Computed values

When Si2C3H6 (Fd-3m) (temperature: 300) is calculated with Boltzmann equation in PET-MAD, on a structure that the potential relaxed and DFT didn't, the mean width of the phonons, as a share of their frequency, at 300 K by the Boltzmann equation in a learned potential is 11.77 %.